DFT results

revTPSS predicts that the (110) surface of NaSi2N3 (space group Cmc21) (9.5 Å film) has a VBM depth below vacuum of 4.44 eV.
DFT (r2SCAN) gives a (001) slab of monoclinic PdNi (space group C2/m) (17.3 Å film) (remark: doubtful: it includes the strain energy of another functional's geometry) a specific surface energy of 1.84 J/m^2.
PET-MAD-S 1.6 (machine-learned potential) gives a (110) slab of tetragonal TiTaRu₂ (space group P4/mmm) (6.5 Å film) a specific surface energy of 2.54 J/m^2.
DFT (LDA) predicts that a (100) slab of orthorhombic Ag₂CuSn (space group Pmn2₁) (9.2 Å film) (remark: doubtful: it includes the strain energy of another functional's geometry) has a specific surface energy of 0.95 J/m^2.
DFT-PBE gives a (100) slab of orthorhombic ordered Ta₀.₅Nb₀.₅N (space group Imm2) (4.4 Å film) a N(E) within ~0.2 eV of EF of 0.915 states/eV per atom.
PBE+D3(BJ) predicts that an atomically thin sheet of monoclinic SnPtSSe₃ (space group Pm) (4 layers) (remark: doubtful: the gap is so narrow that the bands may be inverted) has a CBM effective mass of 0.97 m0.
r²SCAN+rVV10 gives orthorhombic NbW₂MoSe₈ (space group Pmm2) a N(E) within ~0.4 eV of EF of 0.264 states/eV per atom.
SevenNet-l3i5 (machine-learned potential) predicts that monoclinic ordered Sb₂Se₀.₅STe₁.₅ (space group Cm) has a heat of formation of -0.17 eV/atom.
DFT-PBEsol gives substitutional O on the B site in rhombohedral ThB₂C (space group R3̄m) (1 in 12) a N(E) within ~0.4 eV of EF of 0.283 states/eV per atom.
DFT-PBEsol predicts that a (112̄0) slab of rhombohedral bismuth arsenide (space group R3m) (4.2 Å film) (remark: doubtful) has a calculated VBM–CBM gap of 0.00 eV.
DFT-PBE gives orthorhombic Nb₂Co₂NiPtSi₄ (space group C222) a N(E) within ~0.4 eV of EF of 0.612 states/eV per atom, a spin polarization near the Fermi level of 1.34 % and a max. atomic spin moment ms of 0.161 μ_B.
GFN1-xTB (tight binding) gives monoclinic TiW₂SnS₈ (space group C2/m) a transverse sound velocity vt of the polycrystalline aggregate of 2.025 km s⁻¹ and a θD from elastic constants of 251.7 K.
PW91 gives LiAl3 (space group I4/mmm) a calculated VBM–CBM gap of 0.00 eV.
DFT-PBEsol gives substitutional Ta on the Nb site (site 1 of 3) in orthorhombic WNb₃ (space group Pmmm) (under -0.8% of biaxial strain in the (100) plane ({110} on the underlying cubic axes), 16.7% Ta) a N(E) within ~0.4 eV of EF of 0.999 states/eV per atom.
DFT-PBEsol gives a neutral vacant S site (next to 1 Hg and 3 Zn) in trigonal ordered Hg₀.₅Zn₀.₅S₀.₇₅Se₀.₂₅ (space group P3m1) (32-atom cell, from the pure elements) a ΔEf of 2.16 eV.
DFT-PBEsol gives a (010) slab of monoclinic Mg₃ZnCd₂Te₆ (space group Cm) (6.8 Å film) a VBM depth below vacuum of 5.41 eV.
r²SCAN+rVV10 predicts that ZrMoSe2Te2 (space group Pm) has a N(E) within ~0.4 eV of EF of 0.482 states/eV per atom.
DFT (LDA) gives a (311) slab of nickel (8.3 Å film) a specific surface energy of 2.94 J/m^2. Measurements on Ni (Fm-3m) find a mean surface energy of 1.94 J/m² (at melting point, in vacuum, zero creep).
DFT-PBE predicts that the (11-20) surface of WC-type TaC (space group P-6m2) (6.1 Å film) has an average nearest-neighbor distance ⟨dNN⟩ of 2.123 Å, a distance between the top and bottom atomic planes of the slab of 4.352 Å and a separation of the closest pair of atoms of 2.049 Å.
DFT-PBE predicts that a (110) slab of tetragonal FeCo₂Ni₂ (space group I4/mmm) (7.0 Å film) has a net magnetization of 1.52 μB per atom.
DFT (LDA) gives a (112̄0) slab of rhombohedral ordered SnSi₁.₅Ge₁.₅C (space group R3m) (7.4 Å film) an average nearest-neighbor distance ⟨dNN⟩ of 2.123 Å, a distance between the top and bottom atomic planes of the slab of 7.359 Å and a separation of the closest pair of atoms of 1.769 Å.
DFT (LDA) predicts that a (100) slab of tetragonal Ga₃As₂P (space group I4̄m2) (4.0 Å film) has a calculated minimum direct band gap of 1.500 eV.
DFT-PBEsol predicts that substitutional Ge on the Si site in β-YPS (space group C2/m) (1 in 6) has a calculated widest gap in the density of states around EF of 4.710 eV and a calculated electronic gap between occupied and empty levels of 4.710 eV.
DFT-PBEsol predicts that neutral interstitial C in cubic Zr₄CN₃ (space group Pm3̄m) (32-atom cell) has a largest displacement of a host atom of 1.391 Å.